Relaxed structures from a DFT study of a Ga vacancy near the interface of SiO2 on GaN(1-100)

They can include metastable forms and reference structures, such as a clean host or a free molecule. Learned potentials proposed many of the starting structures, and made any amorphous part.

A periodic cell (Ga79H4N80O70Si35, charge +1), relaxed in r2SCAN:
268
Lattice="12.7344 0 0 0 10.3688 0 -0.7418 0.9081 25.2844" pbc="T T T"
Ga 10.657 2.821 0.447
N 10.902 4.715 0.382
Ga 1.666 2.94 0.55
N 1.429 4.824 0.623
N 4.598 4.873 0.642
Ga 10.917 7.911 0.637
Ga 1.448 8.034 0.579
N 10.851 9.887 0.648
N 1.483 10.068 0.596
N 7.736 4.618 0.713
Ga 7.753 8.033 0.683
Ga 4.676 2.929 0.839
Ga 4.582 8.089 0.799
N 4.648 10.048 0.81
N 7.726 10.011 0.9
Ga 7.762 2.731 1.059
Ga 12.507 5.475 1.478
Ga 12.538 10.304 1.513
Ga 9.345 5.368 1.584
Ga 3.012 5.526 1.621
N 9.352 7.313 1.633
N 12.569 7.46 1.559
Ga 9.358 0.213 1.749
Ga 3.019 0.303 1.702
N 3.03 2.261 1.665
Ga 6.195 5.459 1.67
N 6.185 7.399 1.682
N 2.949 7.457 1.667
N 9.489 2.16 1.807
N 12.666 2.356 1.771
Ga 6.169 0.264 1.853
N 6.145 2.204 1.866
N 12.445 2.655 2.872
N 12.521 4.928 3.289
N 9.378 4.733 3.432
N 2.989 4.824 3.422
N 12.5 10.002 3.398
Ga 2.956 2.871 3.523
N 6.171 4.812 3.494
Ga 2.952 8.041 3.515
Ga 6.169 8.001 3.539
Ga 9.357 7.969 3.488
Ga 12.536 7.978 3.46
N 9.347 9.936 3.535
N 2.971 9.991 3.484
Ga 6.173 2.866 3.644
N 6.152 9.949 3.614
Ga 9.52 2.767 3.678
Ga 1.341 5.406 4.318
Ga 10.986 5.404 4.326
Ga 1.366 0.294 4.384
Ga 10.927 0.262 4.415
N 1.433 2.183 4.391
N 4.558 2.212 4.449
Ga 4.556 5.446 4.412
Ga 7.791 5.405 4.406
N 1.373 7.39 4.409
N 4.549 7.391 4.42
N 7.774 7.355 4.42
N 10.954 7.374 4.394
Ga 7.758 0.232 4.478
Ga 4.538 0.261 4.466
N 7.801 2.183 4.455
Ga 1.339 2.836 6.17
Ga 10.886 2.792 6.168
N 1.358 4.794 6.172
N 4.554 4.79 6.234
N 7.756 4.774 6.235
N 10.932 4.754 6.167
Ga 10.95 8.002 6.241
N 1.356 9.963 6.205
N 10.937 9.969 6.223
Ga 4.531 2.835 6.278
Ga 7.748 2.822 6.29
Ga 1.369 8.012 6.254
Ga 4.54 8.016 6.274
Ga 7.754 7.997 6.271
N 7.748 9.948 6.282
N 4.533 9.966 6.269
N 2.927 2.196 7.144
N 12.476 2.186 7.093
Ga 2.939 5.425 7.133
Ga 9.357 5.403 7.149
Ga 12.514 5.407 7.131
N 6.144 2.186 7.164
N 9.336 2.179 7.187
Ga 6.155 5.42 7.158
N -0.208 7.366 7.192
N 2.948 7.378 7.197
N 6.142 7.37 7.165
N 9.365 7.358 7.154
Ga -0.208 10.602 7.155
Ga 2.931 10.613 7.163
Ga 6.134 10.599 7.172
Ga 9.343 10.597 7.176
Ga -0.249 2.826 8.95
Ga 2.942 2.83 8.964
Ga 6.15 2.83 8.998
Ga 9.333 2.826 9.029
N -0.233 4.78 8.971
N 2.943 4.787 8.963
N 6.16 4.782 8.989
N 9.346 4.774 8.988
Ga 6.132 8.006 9.013
Ga 9.363 8.001 8.994
N -0.218 9.955 8.979
N 2.943 9.961 8.985
N 6.132 9.955 8.986
N 9.342 9.956 8.993
Ga -0.188 8.005 9.054
Ga 2.946 8.016 9.059
N 1.342 2.167 9.838
N 4.548 2.175 9.862
N 7.729 2.199 9.949
N 10.924 2.187 9.93
Ga 1.357 5.443 9.901
Ga 4.544 5.43 9.875
Ga 7.759 5.394 9.935
Ga 10.923 5.401 9.946
N 7.755 7.346 9.858
N 10.946 7.355 9.947
Ga 1.365 10.571 9.934
Ga 4.535 10.584 9.912
Ga 7.725 10.612 9.881
Ga 10.937 10.597 9.911
N 4.539 7.38 9.979
N 1.389 7.388 10.072
Ga 1.357 2.857 11.624
Ga 7.763 8.021 11.647
Ga 4.537 2.834 11.663
N 1.347 4.82 11.707
N 4.549 4.791 11.675
N 4.518 9.947 11.728
N 10.938 9.941 11.722
N 7.711 9.966 11.675
Ga 7.701 2.822 11.816
Ga 10.931 2.836 11.773
N 7.775 4.764 11.791
N 10.897 4.783 11.793
Ga 10.949 7.992 11.773
N 1.372 9.921 11.754
Ga 4.562 8.012 11.85
Ga 1.401 8.002 12.017
N 2.931 2.215 12.51
N -0.177 2.134 12.607
N 9.328 2.136 12.638
N 6.24 7.321 12.61
N 9.313 7.408 12.648
Ga 9.315 10.571 12.597
N 6.077 2.127 12.717
Ga -0.225 5.358 12.746
Ga 2.969 5.401 12.65
Ga 6.135 5.366 12.652
Ga -0.214 10.534 12.694
Ga 6.121 10.533 12.669
Ga 2.946 10.604 12.72
Ga 9.332 5.427 12.803
N -0.252 7.311 12.906
N 3.088 7.355 13.11
H 9.359 2.414 13.622
Si 0.022 2.751 14.239
Si 2.877 2.852 14.156
O -0.203 4.333 14.25
O 2.866 4.439 14.152
O 5.981 4.396 14.181
O 6.084 9.525 14.192
O 9.158 9.761 14.193
H 2.867 10.267 14.195
Si 5.743 2.824 14.324
Si 6.364 7.952 14.259
Si 9.212 8.165 14.258
O -0.238 9.604 14.27
Si 12.143 8.063 14.514
O 9.452 5.011 14.576
O 1.492 2.286 14.778
O 4.257 2.34 14.811
O 5.202 7.064 14.949
Si 3.623 7.464 14.894
O 7.822 7.583 14.891
O 10.599 7.733 14.943
O 11.633 1.922 15.053
O 6.659 2.133 15.427
O 3.673 8.904 15.688
O 0.167 7.373 15.756
O 2.851 6.431 15.864
Si 9.345 4.705 16.151
O 7.889 4.121 16.509
Si 11.36 2.3 16.596
O 10.377 3.549 16.612
Si 7.253 2.69 16.817
O 8.223 1.463 17.154
O 9.586 5.889 17.226
O 0.03 2.722 17.264
Si 3.894 9.163 17.29
O 10.769 1.041 17.417
Si 0.096 7.584 17.374
Si 2.784 6.415 17.495
O 0.397 9.164 17.573
O 2.797 10.298 17.668
O 1.24 6.589 17.949
O 3.626 7.713 17.984
O 5.293 9.63 17.994
O 6.27 2.952 18.059
Si 9.352 1.079 18.197
O 3.418 5.102 18.192
O 11.474 7.288 18.183
Si 1.431 9.991 18.482
Si 10.107 6.538 18.602
Si 0.422 2.507 18.813
O 9.053 10.026 18.826
O 0.799 0.966 19.075
O 1.63 3.47 19.142
O 8.938 7.507 19.15
O 9.391 2.241 19.331
O 4.136 2.797 19.401
Si 3.094 4.02 19.361
Si 5.724 2.558 19.515
Si 5.638 9.85 19.589
O 1.817 9.009 19.687
O 6.049 1.021 19.845
O 11.934 2.938 19.762
Si 8.558 8.898 19.847
O 10.418 5.579 19.903
O 6.945 8.986 20.053
Si 10.578 2.397 20.421
O 4.319 9.554 20.51
O 6.373 3.43 20.732
O 3.13 4.661 20.841
Si 2.92 8.782 20.82
O 3.281 7.231 20.922
O 10.877 0.92 20.98
O 8.151 5.341 21.17
O 5.47 5.845 21.24
O 9.428 9.083 21.231
Si 9.751 5.077 21.294
O 10.07 3.495 21.493
Si 6.673 4.794 21.536
Si 3.869 5.892 21.533
O 12.081 8.998 21.763
Si 10.721 9.903 21.782
O 2.096 9.194 22.149
O 10.354 5.771 22.678
Si 0.608 9.309 22.765
O 3.485 5.812 23.125
O 0.332 10.895 23.111
O 6.676 4.662 23.17
O 10.566 10.4 23.322
O 8.258 11.108 23.817
O 2.646 0.999 23.855
O 8.267 6.594 23.931
O 5.485 11.202 23.892
Si 9.873 6.479 24.053
O 0.567 8.444 24.134
Si 1.096 1.323 24.249
O 5.652 6.832 24.15
Si 9.797 1.028 24.279
Si 6.9 5.836 24.251
O 10.245 2.584 24.393
O 0.702 2.879 24.356
Si 4.057 6.65 24.368
O 10.444 7.929 24.352
Si 4.065 1.379 24.506
O 3.499 8.134 24.517
H 7.093 8.763 24.457
Si 6.923 1.248 24.565
O 4.125 2.975 24.561
O 7.152 2.811 24.754
H 0.709 6.113 24.955

A periodic cell (Ga79H4N80O70Si35, charge +1), relaxed in r2SCAN:
268
Lattice="12.7344 0 0 0 10.3688 0 -0.7418 0.9081 25.2844" pbc="T T T"
N 10.826 4.733 0.383
Ga 10.798 2.792 0.621
Ga 1.352 8.044 0.637
N 7.669 4.636 0.683
N 1.353 4.746 0.722
N 4.522 4.838 0.665
Ga 7.693 8.045 0.678
Ga 10.914 7.96 0.661
N 10.85 9.927 0.696
N 1.389 10.056 0.696
Ga 4.511 8.052 0.811
Ga 7.642 2.727 0.919
Ga 1.335 2.826 0.912
Ga 4.517 2.892 0.897
N 4.577 10.011 0.861
N 7.656 10.011 0.906
Ga 12.399 5.386 1.428
Ga 9.278 5.411 1.515
Ga 12.48 0.288 1.608
Ga 2.932 5.475 1.632
N 12.511 7.339 1.619
N 9.306 7.354 1.608
Ga 9.302 0.231 1.72
Ga 2.954 0.253 1.749
N 9.312 2.171 1.686
Ga 6.134 5.436 1.655
N 2.884 7.416 1.7
N 6.13 7.377 1.683
N 2.909 2.203 1.83
Ga 6.114 0.269 1.855
N 6.064 2.208 1.859
N 12.339 2.361 1.871
N 12.341 2.889 3.307
N 12.371 4.493 3.281
Ga 9.356 2.871 3.445
N 9.298 4.806 3.381
Ga 12.544 8.001 3.44
N 12.604 9.997 3.434
N 2.936 4.737 3.462
N 6.134 4.799 3.495
Ga 2.926 7.984 3.533
Ga 6.15 7.993 3.524
Ga 9.353 7.987 3.455
N 9.396 9.964 3.526
Ga 6.161 2.853 3.625
N 2.987 9.95 3.55
N 6.171 9.94 3.62
Ga 2.915 2.764 3.677
N 11.13 2.347 4.141
Ga 11.03 0.276 4.337
Ga 1.31 5.31 4.333
Ga 10.894 5.377 4.318
Ga 1.433 0.3 4.442
N 7.823 2.189 4.431
Ga 4.529 5.409 4.417
Ga 7.743 5.438 4.387
N 1.327 7.284 4.406
N 10.964 7.335 4.357
N 4.534 7.357 4.428
N 7.768 7.38 4.41
Ga 4.578 0.22 4.492
Ga 7.796 0.229 4.455
N 4.582 2.169 4.499
Ga 1.479 2.733 6.122
Ga 11.049 2.854 6.144
N 1.374 4.706 6.168
N 4.581 4.764 6.245
N 7.782 4.782 6.217
N 10.956 4.786 6.164
Ga 1.388 7.967 6.244
Ga 10.976 8 6.204
N 1.412 9.932 6.23
N 10.989 9.981 6.167
Ga 4.612 2.812 6.309
Ga 7.818 2.83 6.256
Ga 4.565 7.984 6.277
Ga 7.775 8.006 6.255
N 4.585 9.931 6.293
N 7.794 9.956 6.269
N -0.139 2.162 7.061
N 9.455 2.191 7.089
Ga -0.195 5.398 7.129
Ga 2.966 5.386 7.132
Ga 9.377 5.417 7.139
N 9.393 7.37 7.132
Ga -0.173 10.576 7.146
Ga 9.406 10.6 7.133
N 3.013 2.151 7.166
N 6.231 2.175 7.165
Ga 6.188 5.41 7.155
N 2.964 7.341 7.193
N -0.189 7.354 7.182
N 6.173 7.358 7.162
Ga 2.997 10.57 7.19
Ga 6.191 10.587 7.173
Ga -0.174 2.811 8.931
Ga 2.993 2.811 8.977
Ga 6.208 2.821 8.996
Ga 9.398 2.818 8.973
N -0.197 4.766 8.96
N 2.974 4.766 8.962
N 6.196 4.772 8.985
N 9.381 4.767 8.967
Ga -0.157 7.992 9.048
Ga 6.168 7.995 9.008
Ga 9.399 8.003 8.974
N -0.177 9.942 8.969
N 2.987 9.934 9.002
N 6.178 9.943 8.985
N 9.39 9.961 8.959
Ga 2.977 7.99 9.06
N 1.393 2.148 9.84
N 7.796 7.34 9.845
N 4.604 2.161 9.859
N 7.8 2.193 9.918
N 10.982 2.181 9.893
Ga 1.39 5.429 9.9
Ga 4.581 5.416 9.871
Ga 7.799 5.387 9.924
Ga 10.955 5.391 9.935
N 10.976 7.345 9.933
Ga 1.405 10.552 9.934
Ga 4.583 10.569 9.915
Ga 7.776 10.605 9.865
Ga 10.977 10.589 9.896
N 4.574 7.365 9.973
N 1.417 7.372 10.068
Ga 1.394 2.844 11.626
Ga 7.799 8.014 11.636
Ga 4.577 2.824 11.661
Ga 10.973 2.827 11.748
N 1.379 4.807 11.704
N 4.58 4.781 11.669
N 4.558 9.936 11.727
N 10.974 9.932 11.705
N 7.752 9.96 11.659
Ga 7.749 2.814 11.795
N 7.811 4.755 11.776
N 10.928 4.774 11.781
Ga 4.595 8.002 11.847
Ga 10.982 7.982 11.763
N 1.407 9.908 11.752
Ga 1.434 7.99 12.018
N 2.969 2.203 12.504
N -0.145 2.124 12.6
N 9.373 2.127 12.616
Ga 3.003 5.393 12.65
Ga 6.171 5.359 12.64
N 6.275 7.314 12.6
N 9.346 7.4 12.636
Ga 9.355 10.562 12.584
N 6.123 2.122 12.702
Ga -0.194 5.347 12.741
Ga -0.181 10.525 12.686
Ga 6.164 10.527 12.66
Ga 2.983 10.592 12.717
Ga 9.363 5.419 12.798
N -0.223 7.299 12.897
N 3.118 7.35 13.103
H 9.41 2.41 13.598
O 2.894 4.428 14.148
Si 0.047 2.738 14.239
Si 2.909 2.841 14.152
O -0.181 4.32 14.242
O 6.008 4.392 14.167
Si 9.241 8.157 14.249
O 6.12 9.52 14.181
O 9.192 9.753 14.178
H 2.901 10.254 14.191
Si 5.78 2.819 14.311
Si 6.395 7.947 14.251
O -0.212 9.594 14.258
Si 12.171 8.053 14.508
O 9.446 5.011 14.572
O 1.521 2.276 14.77
O 4.294 2.33 14.795
O 5.228 7.063 14.938
Si 3.65 7.468 14.896
O 7.852 7.578 14.881
O 10.627 7.722 14.932
O 11.657 1.907 15.046
O 6.694 2.135 15.416
O 0.192 7.366 15.748
O 3.701 8.903 15.695
O 2.868 6.432 15.85
Si 9.341 4.704 16.15
O 7.884 4.132 16.52
Si 11.353 2.285 16.588
O 10.369 3.533 16.578
Si 7.246 2.698 16.824
O 8.206 1.471 17.176
O 9.595 5.885 17.224
O 0.01 2.711 17.274
Si 3.898 9.158 17.304
O 10.748 1.029 17.399
Si 0.106 7.577 17.368
Si 2.791 6.406 17.483
O 0.409 9.154 17.568
O 2.795 10.29 17.673
O 1.248 6.575 17.937
O 6.234 2.957 18.042
O 3.63 7.702 17.984
O 5.289 9.632 18.014
Si 9.347 1.098 18.21
O 3.424 5.085 18.158
O 11.477 7.291 18.163
Si 1.431 9.979 18.493
Si 10.105 6.559 18.596
Si 0.414 2.495 18.822
O 9.036 10.063 18.865
O 0.786 0.951 19.079
O 1.638 3.447 19.109
O 8.936 7.542 19.121
O 9.411 2.289 19.309
Si 3.083 4.035 19.353
Si 5.727 2.576 19.52
O 4.14 2.829 19.454
Si 5.626 9.868 19.61
O 1.821 8.994 19.693
O 6.053 1.038 19.845
O 11.948 2.936 19.793
O 10.417 5.621 19.908
Si 8.544 8.912 19.86
O 6.929 8.992 20.068
Si 10.567 2.431 20.436
O 4.298 9.601 20.526
O 6.406 3.449 20.718
O 3.051 4.738 20.8
Si 2.895 8.839 20.87
O 10.813 0.952 21.008
O 3.278 7.302 21.044
O 8.13 5.399 21.127
O 5.425 5.832 21.228
O 9.407 9.082 21.247
Si 9.727 5.124 21.293
O 10.049 3.544 21.486
Si 6.668 4.826 21.515
Si 3.83 5.907 21.553
O 12.05 9.059 21.798
Si 10.673 9.935 21.818
O 2.042 9.312 22.157
O 10.296 5.821 22.683
Si 0.561 9.394 22.812
O 6.704 4.718 23.145
O 3.442 5.751 23.137
O 0.235 10.967 23.186
O 10.483 10.423 23.35
O 2.525 0.986 23.939
O 5.358 11.113 23.915
O 8.198 11.114 23.872
O 8.218 6.685 23.952
Si 9.825 6.517 24.069
O 5.568 6.833 24.14
Si 6.859 5.893 24.232
O 0.539 8.514 24.171
Si 9.745 1.067 24.322
Si 0.989 1.35 24.367
O 10.151 2.622 24.431
Si 3.98 6.609 24.381
O 10.433 7.951 24.384
Si 6.809 1.207 24.548
Si 3.964 1.34 24.549
O 3.406 8.087 24.539
H 6.975 8.777 24.451
O 6.867 2.782 24.641
O 0.594 2.89 24.586
O 4.002 2.935 24.628
H 0.673 5.897 25.014

A periodic cell (Ga79H4N80O70Si35, charge +4, net moment 1 μB), relaxed in r2SCAN:
268
Lattice="12.7344 0 0 0 10.3688 0 -0.7418 0.9081 25.2844" pbc="T T T"
N 10.807 4.602 0.226
Ga 10.573 2.722 0.314
N 1.468 4.824 0.408
Ga 1.592 2.894 0.494
Ga 12.488 5.707 0.524
N 4.562 4.88 0.62
Ga 1.456 8.122 0.587
N 10.846 9.892 0.648
N 1.459 10.099 0.58
N 7.723 4.649 0.652
Ga 10.915 7.965 0.67
Ga 7.716 8.052 0.659
Ga 4.627 2.925 0.792
Ga 4.566 8.104 0.786
N 4.623 10.054 0.796
Ga 7.697 2.736 0.936
N 7.699 10.018 0.872
Ga 12.519 0.14 1.526
Ga 9.341 5.369 1.511
N 12.569 7.361 1.537
N -0.027 2.28 1.62
N 2.996 2.283 1.64
Ga 2.963 5.544 1.567
Ga 6.17 5.466 1.623
N 9.346 7.308 1.584
Ga 9.326 0.211 1.729
Ga 3 0.326 1.679
N 9.407 2.157 1.694
N 6.165 7.403 1.675
N 2.926 7.469 1.673
Ga 6.148 0.278 1.825
N 6.114 2.221 1.817
N 12.537 2.99 2.57
N 2.969 4.823 3.394
N 9.364 4.76 3.38
Ga 9.337 7.982 3.441
Ga 12.546 7.952 3.408
N 12.527 9.92 3.371
Ga 2.923 2.842 3.502
Ga 9.432 2.785 3.533
N 6.158 4.807 3.456
Ga 6.163 8.023 3.52
Ga 2.965 8.079 3.495
N 9.351 9.909 3.511
N 2.963 10.01 3.481
Ga 6.15 2.849 3.604
N 6.149 9.964 3.601
Ga 1.338 0.314 4.367
Ga 10.963 0.253 4.394
N 1.425 2.198 4.411
N 4.543 2.223 4.439
N 7.763 2.199 4.424
Ga 7.732 5.416 4.388
Ga 4.593 5.452 4.393
N 10.964 7.334 4.383
N 1.371 7.377 4.425
N 4.542 7.394 4.423
N 7.771 7.357 4.412
Ga 7.777 0.242 4.452
Ga 4.536 0.273 4.455
N 10.839 2.109 4.506
Ga 1.663 5.518 4.548
Ga 10.664 5.477 4.537
Ga 1.348 2.793 6.187
Ga 10.937 2.771 6.23
N 1.372 4.778 6.243
N 4.555 4.798 6.23
N 7.765 4.777 6.226
N 10.935 4.762 6.247
N 10.956 9.935 6.24
N 1.365 9.974 6.22
Ga 4.542 2.831 6.267
Ga 7.778 2.809 6.264
Ga 1.367 8.044 6.29
Ga 4.55 8.026 6.273
Ga 7.763 8.011 6.26
Ga 10.962 8.013 6.27
N 4.542 9.972 6.274
N 7.763 9.958 6.275
N 2.954 2.199 7.177
N 6.158 2.195 7.168
N 9.338 2.187 7.231
N 12.521 2.185 7.184
Ga 2.986 5.429 7.199
Ga 6.165 5.42 7.155
Ga 9.324 5.406 7.212
Ga 12.519 5.425 7.183
N -0.196 7.368 7.223
N 2.957 7.382 7.219
N 6.151 7.373 7.173
N 9.363 7.356 7.168
Ga -0.211 10.604 7.167
Ga 2.945 10.621 7.162
Ga 6.154 10.609 7.155
Ga 9.368 10.607 7.163
Ga -0.232 2.825 8.996
Ga 2.956 2.828 8.984
Ga 6.169 2.833 8.995
Ga 9.338 2.819 9.047
N -0.219 4.785 9.015
N 2.958 4.788 9.013
N 6.164 4.788 9.002
N 9.346 4.774 9.035
Ga 6.149 8.006 9.011
Ga 9.368 8.008 9.004
N -0.212 9.952 9.018
N 2.956 9.966 9.021
N 6.151 9.958 8.995
N 9.354 9.959 9.005
Ga -0.19 8.005 9.082
Ga 2.953 8.018 9.078
N 1.37 2.17 9.896
N 4.566 2.176 9.9
Ga 1.365 5.449 9.937
Ga 4.565 5.436 9.899
N 7.756 7.352 9.887
Ga 1.356 10.584 9.921
Ga 4.569 10.594 9.875
Ga 7.751 10.623 9.874
Ga 10.937 10.604 9.934
N 7.73 2.204 9.983
N 10.931 2.191 9.971
Ga 7.756 5.4 9.956
Ga 10.93 5.404 9.976
N 4.555 7.389 10.008
N 10.945 7.358 9.975
N 1.399 7.396 10.106
Ga 1.341 2.883 11.66
Ga 4.567 2.873 11.678
N 4.558 4.814 11.716
Ga 7.78 8.02 11.667
N 7.723 9.967 11.688
Ga 7.728 2.843 11.828
Ga 10.935 2.843 11.801
N 1.357 4.828 11.752
N 7.769 4.783 11.822
N 10.908 4.788 11.825
Ga 10.951 7.99 11.798
N 1.386 9.912 11.82
N 4.553 9.925 11.796
N 10.943 9.942 11.761
Ga 4.554 7.964 11.868
Ga 1.393 7.969 12.038
Ga 2.96 10.704 12.415
N -0.167 2.141 12.639
N 2.949 2.212 12.554
Ga 6.171 10.597 12.589
Ga 9.332 10.584 12.628
N 6.087 2.143 12.738
N 9.331 2.144 12.674
Ga 6.146 5.349 12.701
Ga 2.966 5.395 12.697
N 6.242 7.36 12.684
N 9.308 7.415 12.685
Ga -0.233 10.556 12.742
Ga -0.229 5.358 12.797
Ga 9.345 5.428 12.819
N -0.251 7.316 12.931
N 3.088 7.361 13.123
H 9.365 2.432 13.656
Si 2.883 2.836 14.224
O 2.905 4.415 14.192
O 5.961 4.374 14.233
O 9.058 9.765 14.215
Si 0.028 2.742 14.282
O -0.151 4.328 14.291
Si 6.391 7.863 14.334
Si 9.22 8.172 14.288
O -0.175 9.614 14.297
O 6.181 9.567 14.294
Si 5.742 2.799 14.363
Si 12.167 8.079 14.543
O 9.464 4.997 14.57
O 1.503 2.231 14.798
O 4.259 2.268 14.833
Si 3.567 7.5 14.907
O 5.166 7.125 15.033
O 7.839 7.582 14.969
O 10.613 7.795 14.963
H 6.543 10.088 15.037
O 11.627 1.911 15.063
O 6.635 2.014 15.433
O 3.601 9.005 15.582
O 2.795 6.459 15.848
O 0.171 7.367 15.77
Si 9.325 4.658 16.138
O 7.874 4.021 16.416
Si 11.345 2.273 16.617
O 10.362 3.523 16.622
Si 7.255 2.61 16.827
O 8.204 1.363 17.143
O 9.502 5.868 17.181
Si 3.812 9.225 17.236
O 0.008 2.7 17.285
O 10.755 0.995 17.395
Si 0.046 7.589 17.392
Si 2.735 6.435 17.495
O 0.305 9.175 17.584
O 2.692 10.325 17.606
O 3.59 7.758 17.891
O 5.223 9.694 17.919
O 1.204 6.614 17.969
O 6.289 2.923 18.059
O 11.403 7.26 18.138
Si 9.348 0.998 18.191
O 3.373 5.129 18.186
Si 1.359 9.999 18.479
Si 10.046 6.499 18.56
Si 0.383 2.505 18.847
O 9.081 9.932 18.793
O 0.764 0.966 19.112
O 8.87 7.438 19.136
O 1.574 3.495 19.152
O 9.362 2.15 19.327
O 4.093 2.795 19.305
Si 3.054 4.02 19.344
Si 5.673 2.549 19.501
Si 5.583 9.847 19.542
O 1.78 8.998 19.649
O 5.986 1.011 19.833
O 11.877 2.887 19.79
O 10.38 5.502 19.818
Si 8.513 8.841 19.82
O 6.897 8.976 19.966
Si 10.52 2.34 20.445
O 4.271 9.514 20.454
O 6.282 3.428 20.732
O 3.131 4.615 20.839
O 3.217 7.189 20.844
Si 2.871 8.747 20.787
O 8.084 5.332 21.048
O 10.797 0.892 21.087
Si 9.67 5.033 21.192
O 9.377 9.014 21.213
O 5.425 5.862 21.252
O 9.969 3.465 21.465
Si 6.626 4.803 21.498
Si 3.819 5.882 21.513
O 12.04 8.931 21.763
Si 10.668 9.82 21.792
O 2.048 9.123 22.13
O 10.252 5.771 22.567
Si 0.568 9.26 22.762
O 6.737 4.726 23.138
O 3.411 5.84 23.104
O 0.284 10.844 23.108
O 10.497 10.187 23.378
O 2.63 0.936 23.817
O 8.234 11.06 23.793
O 8.214 6.77 23.882
O 5.452 11.164 23.864
Si 9.773 6.412 23.95
O 5.592 6.864 24.108
Si 9.778 0.942 24.25
Si 1.086 1.303 24.2
Si 6.874 5.921 24.199
O 0.529 8.422 24.164
O 10.262 2.491 24.289
O 0.744 2.867 24.258
Si 4.003 6.668 24.342
H 7.015 8.778 24.436
Si 6.893 1.224 24.515
Si 4.037 1.358 24.469
O 4.088 2.955 24.523
O 10.644 7.689 24.481
O 3.438 8.145 24.522
O 7.108 2.795 24.647
H 1.033 5.986 24.744
